When Ta on the Hf site (TaHf) in ferroelectric orthorhombic HfO₂ (charge -1, spin 1, about C1 symmetry, nucleus: Hf with 7 O at 2.05 to 2.26 Å, 3.51 Å from the atom with the most spin) is calculated with DD-PBE0 on HSE06 geometries (remark: the electron may be partly the host's own), the spin-up minus spin-down electron count in the atom's Voronoi cell is 0.007 electrons. We ran r2SCAN-D4//ωB97X-D3(BJ) on the gas-phase reaction CrO₂Cl₂ + N₂H₄ → CrO₂(NH₂NH)Cl + HCl (remark: the same calculation in ωB97M-V missed its lab check on activation energies) and found that its H(TS) − H(separated reactants) at 298 K on the singlet (S = 0) surface is 5.3 kJ/mol. When a free-standing (001) film of 6 cation layers cut from polar orthorhombic (Pca21) ZrO2 (polar axis c, with 1 HCl taken up on each face per 27 Å² cell, faces named by its polarization as cut) is calculated with PBEsol on r2SCAN+rVV10 geometries (remark: not checked against measurements; the film left that phase as it relaxed, and what it became depends on the search; sensitive to the arrangement of H), the vacuum level difference between the polar faces (positive minus negative) is 0.81 eV. When an ordered monolayer of the phosphonic acid C18H39O3P (R-PO(OH)2 → RPO3* + H2, R = octadecyl) on bare Ag(111) (3.97 molecules per nm², 2 per cell) is calculated with optB88-vdW on rev-vdW-DF2 geometries (remark: not checked against measurements), the ΔE_rxn per molecule (vs uncoated surface + gas, negative if favourable) is -1.90 eV. When the Ga-Cu pair (Ga_Si–Cuᵢ) in alpha-quartz SiO₂ (charge -1, spin 1/2, about C1 symmetry, nucleus: O with 2 Si at 1.61 to 1.69 Å, 2.77 Å from the atom with the most spin) is calculated with HSE06 (remark: this charge is never the stable one), the Fermi contact hyperfine coupling a_iso of ¹⁷O is -94.7 MHz, the anisotropic ¹⁷O hyperfine coupling constant b (A∥ = a + 2b) is -18.2 MHz, the nuclear quadrupole coupling constant of ¹⁷O is -4.81 MHz, the EFG asymmetry parameter η is 0.34, the spin-up minus spin-down electron count in the atom's Voronoi cell is 0.119 electrons and the spin-up minus spin-down s occupation in the atom's PAW sphere is 0.010 electrons. When Ti on the Si site at the Σ11 (113)[11̄0] symmetric tilt grain boundary in fluorite NiSi₂ (replacing Si at the grain-boundary plane, solute density 1/0.72 nm⁻²) is calculated with r²SCAN (remark: not checked against measurements), the bulk-to-segregation-site energy difference for the solute, substitutional in bulk NiSi₂ as reference (negative = exothermic segregation) is -1.32 eV. When the aqueous cleavage of the Si-O bond of Si(OH)3-OB(OH)3⁻ (a cluster model of borosilicate glass) by HF with H3PO4 (3 further explicit waters, etchant at 1 mol/L, its parts already together, associative path) is calculated with LC-ωPBE-D3(BJ)/SMD//B3LYP-D4 (remark: this method missed its lab check), the overall free-energy barrier ΔG‡ (25 °C, largest climb from the reactants or any earlier minimum) is 60.0 kJ/mol and the log10(k_Eyring/s⁻¹) per bond at 25 °C with 1 mol/L pre-associated etchant is 2.3. We ran PBEsol on Cu in place of Si at the coincidence heterointerface of tetragonal WSi₂(110) and Si-terminated zinc-blende (3C) SiC(111) (one impurity atom per 0.71 nm², near-coincidence match of 4:9 surface cells, in-plane rotation 0.2°, misfit accommodated by straining SiC -1.7% and -2.5%) (remark: the same calculation in r2SCAN missed its lab check; an idealized interface, with no sites tried inside the SiC) and found that its ΔW_sep per solute atom (Rice-Wang), solute on the WSi₂ fracture surface, negative for embrittlement is -0.56 eV. We ran r²SCAN on an O atom (bonded to 1 In, 1 Ga and 2 Zn; 3.69 Å from the defect) at an O vacancy holding two H (charge +2; as one H on metal and a hydroxyl; the missing O was bonded to 4 In; nearest metals In at 2.2 Å, In at 2.2 Å, In at 2.5 Å, Zn at 3.0 Å and In at 3.1 Å) in amorphous phase of In-Ga-Zn-O with 2:1:3 cation stoichiometry (remark: not checked against measurements; a learned potential made the glass; includes a lasting rearrangement of the glass; without the cell's charged background, about 0.2 eV higher per unit of positive charge; with the core hole its sign may differ) and found that its initial-state ΔBE(O 1s) vs. the O mean in the defect-free film is 0.02 eV and its initial-state O 1s core-level binding energy shift relative to the same atom in the defect-free structure is -0.02 eV. We ran r2SCAN molecular dynamics on the recoil ejection of SiF3 from the surface of (110) face of silicon with every top atom singly terminated by hydrogen and a subsequent HF loading of 3.2 nm⁻² (5.712 eV center-of-mass recoil of SiF₃ along the outward normal, with its Si atom 0.97 Å below the highest atom and 1 Si-Si bond to the substrate, cell area 1.25 nm², T = 0 K, one trajectory) and found that its upward displacement of the SiF₃ after 14.8 fs is 0.52 Å, its upward displacement of the SiF₃ after 31.3 fs is 1.04 Å, its upward displacement of the SiF₃ after 49.3 fs is 1.54 Å, its upward displacement of the SiF₃ after 70.3 fs is 2.02 Å, its upward displacement of the SiF₃ after 97.3 fs is 2.51 Å and its upward displacement of the SiF₃ after 133.3 fs is 3.02 Å. We ran r2SCAN+rVV10 on single F atom on free-standing 1L h-BN with a 5-7-7-5 Stone–Wales defect (saddle-point configuration for permeation, upper denotes one of the optimized defect's two different faces) (remark: bonds of the sheet break open; the atom heals the defect) and found that its total magnetization is 1 Bohr magnetons. We ran r2SCAN+rVV10 on r2SCAN geometries on the recoil ejection of N from the surface of initially clean Mo(100) with 15.2 N atoms added per nm² (outward normal impulse on an outermost nitrogen atom bound to the surface via 3 molybdenum neighbors, 0.79 nm² simulation cell at 0 K) (remark: the same calculation in r2SCAN missed its lab check on differences between elements' cohesive energies) and found that its energy required to fully detach neutral N without re-optimisation of any atomic positions is 7.90 eV.